With r2SCAN+rVV10+SOC, we obtain for Ta3W [Immm] (shear strain of +5.4% between the [100] and [010] directions) a DOS near EF (about ±0.2 eV) of 0.906 states/eV per atom and a ⟨vF⟩ of 4.775 10⁵ m/s.
With r2SCAN+rVV10, we obtain for MnRuBr6 [C2/m] a DOS near EF (about ±0.2 eV) of 0.332 states/eV per atom, a spin polarisation near the Fermi level of -9.60 % and a largest atomic spin magnetic moment of 4.417 μB.
As measured, UIn3 (Pm-3m) has an ordered moment of 1 μB (AuCu3 type, for U, neutron diffraction or Mössbauer). With PBEsol+SOC, we obtain for L12 UIn3 (remark: not the ground state) a DOS near EF (about ±0.2 eV) of 1.653 states/eV per atom, a largest atomic spin magnetic moment of 1.957 μB and a maximum magnitude of the site-projected orbital moment of 2.667 μB.
With MS-PBEl, we obtain for Mg3Sn5 [Pmmm] (remark: doubtful) a DOS near EF (about ±0.2 eV) of 0.458 states/eV per atom.
Calculations on SrNiGa6 [P4/mmm] with optPBE-vdW yield a DOS near EF (about ±0.2 eV) of 0.318 states/eV per atom.
With PBEsol+SOC, we obtain for TaAl3 [Fm-3m] a DOS near EF (about ±0.2 eV) of 0.918 states/eV per atom and a ⟨vF⟩ of 3.434 10⁵ m/s.
Calculations on In2Pb7 [P-31m] (lattice fixed to that of In2Sn7) with DFT-PBEsol yield a DOS near EF (about ±0.2 eV) of 0.393 states/eV per atom.
With DFT (r2SCAN), we obtain for CaAuGa6 [P4/mmm] (under 10 GPa pressure) a DOS near EF (about ±0.2 eV) of 0.203 states/eV per atom.
With rev-vdW-DF2, we obtain for Ca2PdAu3In2 [P3m1] ((0001)-plane biaxial strain: +2%, cell clamped out of plane) a DOS near EF (about ±0.2 eV) of 0.481 states/eV per atom.
With BEEF-vdW, we obtain for SrCaIrPtSn4 [Amm2] a DOS near EF (about ±0.2 eV) of 0.403 states/eV per atom.
Calculations on BaMg2LaMn [P4/mmm] with PBEsol+SOC yield a DOS near EF (about ±0.2 eV) of 1.042 states/eV per atom, a largest atomic spin magnetic moment of 1.738 μB and a maximum magnitude of the site-projected orbital moment of 0.058 μB.
With r2SCAN+rVV10, we obtain for FeB4 [Pnnm] (-1.5% biaxial strain in the (001) plane) a DOS near EF (about ±0.2 eV) of 0.332 states/eV per atom.
With DFT (LDA), we obtain for Fe7Al [I4/mmm] (+3.6% isotropic strain within the (001) plane) a DOS near EF (about ±0.2 eV) of 1.064 states/eV per atom, a spin polarisation near the Fermi level of 35.53 %, a largest atomic spin magnetic moment of 2.200 μB, a MAE per atom (> 0 for easy axis) of -0.075 meV per atom, a magnetocrystalline anisotropy energy per unit volume (positive values favor an easy axis) of -1.105 MJ/m³ and an orbital magnetic moment of the most magnetic element of 0.041 μB.
With DFT (r2SCAN), we obtain for CaIrAl4Si2 [P4/mmm] (shear strain of +2.4% between the [100] and [001] directions) a DOS near EF (about ±0.2 eV) of 0.185 states/eV per atom, a strain-induced change in total energy of 2.056 meV per atom and a τ_shear of 1.514 GPa.
With hybrid DFT (HSE06), we obtain for Hf2PdN [Cmcm] (+1% strain applied along the [100] axis) a DOS near EF (about ±0.2 eV) of 0.503 states/eV per atom, a strain-induced change in total energy of 0.900 meV per atom and a tension-positive uniaxial stress of 2.378 GPa.
Calculations on Y3Sc3RhPbSi [P-6] ((0001)-plane biaxial strain: -3.6%, cell clamped out of plane) with DFT (r2SCAN) (remark: doubtful: the average over energy may be far from the value at the Fermi level itself, and can even change the other way) yield a DOS near EF (about ±0.2 eV) of 0.939 states/eV per atom.